crystal  system  method  bond length from Ba to the ligand's OH [Å]  minimum Ba–O(H2O) bond distance [angstrom]  longest Ba–water bond distance [angstrom]
[Ba(H₃SiO₄)(H₂O)₈]⁺ dissolved in water  capped square antiprismatic, singlet, ligand bound by 1 OH, protonated at O ×2 and coordinated O; ligand, in any protonation state: silicate  B3LYP-D4/C-PCM with no outer waters  2.940  2.804  2.981